{"formula": "p(2×2)-O/Ir(111) (0.25 ML, fcc hollow)", "case": "surface Ir atom (bonded to 9 Ir, and to O of the adsorbate; 1.2 Å below the adsorbate-free surface's top heavy atom; one of 2 alike) beside reacted O3 (split into O2 (on Ir) and O (on Ir)), surface coverage 0.98 nm⁻²", "xc": "r2SCAN ΔSCF on r2SCAN+rVV10 geometries", "remark": "other products may be lower", "Ir 4f7/2 BE (vs. EF, one-point calibration to experiment) [eV]": 60.47, "Ir 4f7/2 BE shift from the substrate signal [eV]": -0.33, "initial-state Ir 4f7/2 chemical shift referenced to the substrate signal [eV]": -0.36, "screening component of the substrate-referenced iridium 4f7/2 binding-energy shift [eV]": 0.03}